Calculated properties

Ge2 O6 Ti1 [Pbcn] was studied in r2SCAN+U, where its net magnetic moment equals 0.00 μB/atom.
CrZrSe3F [Pnma] was studied in r2SCAN+rVV10 (remark: the magnetic order is undecided), where its net magnetic moment equals 0.00 μB/atom.
Within r2SCAN+rVV10, Na₁₉Sm₁₃Bi₈O₄₀ (sodium samarium bismuth oxide) [P1] (remark: 4f moments left out) is found to have a net magnetic moment of 0.00 μB/atom.
Within r²SCAN, Al2Sb3F15 [R3] is found to have a net magnetic moment of 0.00 μB/atom.
Within r²SCAN, Ba2OsC2 [Pnma] is found to have a net magnetic moment of 0.00 μB/atom.
Within r2SCAN+rVV10, Au1 S5 Sb1 Ta1 [P1̄] is found to have a net magnetic moment of 0.00 μB/atom.
Fe₃Zn₃As₄ (iron zinc arsenide) [Pmc2₁] was studied in r2SCAN+rVV10, where its net magnetic moment equals 0.00 μB/atom.
Within r2SCAN+rVV10, InAlNbSe₅ (indium aluminum niobium selenide) [C2/m] (remark: the magnetic order is undecided) is found to have a net magnetic moment of 0.00 μB/atom.